crystal	space group	case	theory	remark	result
Li4Fe4P2SbAs	I4mm	-	PET-OMat-S (machine-learned potential)	-	bulk modulus B 59 GPa
SiGe5C4	Cm	-	r2SCAN	-	density of states within about 0.4 eV of the Fermi energy 0.186 states/eV per atom
cementite-type Pd3P	-	(0 1 0) facet, 11.1 Å thin film	PBEsol	-	average nearest-neighbor distance 2.305 Å; slab thickness between the outermost nuclei 9.879 Å; shortest interatomic distance 2.279 Å
β-SnF2	P212121	(001) surface, 16.5 Å film	HSE06@PBE	doubtful: the cells may differ in a second way, such as a distortion that only some of them made, so their differences needn't come from the stated change	E_vac − E_CBM 2.02 eV
Sn2Ge3Si3	Cm	As substituting for Sn (next to 2 Ge, 1 Si and 1 Sn), 25% As	PBEsol	-	a 13.33 Å; b-axis lattice constant 4.049 Å; c 7.143 Å; mean dopant-site bond length (CN = 4) 2.573 Å; relative change in volume per atom -1.967 %
carbon (C)	-	ultrathin sheet	TPSS	-	work function Φ 4.14 eV
Sc2Ta2GaAs	F222	(1 1 0) facet, 9.1 Å thin film	PET-OMAD-S (machine-learned potential)	-	surface energy per unit area 1.77 J/m^2
Hg2SeTe	R3m	aluminum substitutional on mercury (next to 3 Se and 1 Te), 1-in-14 replacement	PBE	-	substitutional energy -0.83 eV
CuSn3O4	Pmm2	sheet, 3 layers	PBE+D3(BJ)	-	computed band-gap energy 0.00 eV
arsenopyrite-type RuSbTe	P21/c	(001) surface, 6.1 Å film	LDA	doubtful: it includes the strain energy of another functional's geometry	surface energy per unit area 1.01 J/m^2
Ga8As7S	P-4m2	distant dopant pair	PBEsol	doubtful	pair association energy (negative favors association) 0.071 eV
Ca4AsSbO	I4mm	(100) surface, 4.6 Å film	PBEsol	-	computed direct gap E_g,dir 1.027 eV
Ga4Al2PN5	C2	-	PBEsol	-	bulk modulus B 163 GPa
Na4H3F	P4/mmm	(110) surface, 7.1 Å film	PBEsol	-	surface energy per unit area 0.24 J/m^2
titanium diantimonide (TiSb2)	I4/mcm	-	WC	-	density of states within about 0.4 eV of the Fermi energy 0.443 states/eV per atom
nickel disilicide (NiSi2)	Fm-3m	indium substitutional on silicon, 1-in-16 replacement	rSCAN	doubtful: it includes the strain energy of another functional's geometry	substitutional energy 0.92 eV
TaNbP2	Pmm2	-	PET-OMat-S (machine-learned potential)	-	average volume per atom 16.1 Å³/atom
CoNiCdGe	P4mm	(110) surface, 6.0 Å film	PBEsol	-	average nearest-neighbor distance 2.444 Å; slab thickness between the outermost nuclei 4.388 Å; shortest interatomic distance 2.271 Å
Zr2NbN3	P-3m1	(10-10) facet, 8.3 Å thin film	PBE	-	density of states within about 0.2 eV of the Fermi energy 0.546 states/eV per atom
PtTe	P6_3/mmc	(10-10) facet, 14.6 Å thin film	PBEsol	-	surface energy per unit area 0.52 J/m^2
nickel monoboride (NiB)	Cmcm	(0 0 1) facet, 7.4 Å thin film	PBE	-	density of states within about 0.2 eV of the Fermi energy 0.336 states/eV per atom
AgSn2	I4/mmm	(110) surface, 11.4 Å film	PBEsol	doubtful	density of states within about 0.2 eV of the Fermi energy 0.578 states/eV per atom
Si2CGe	P3m1	-	r2SCAN	-	a 3.449 Å; c 5.899 Å
LaIrNiAs2	P4/nmm	(1 0 0) facet, 8.7 Å thin film	PBEsol	doubtful: it includes the strain energy of another functional's geometry	surface energy per unit area 1.16 J/m^2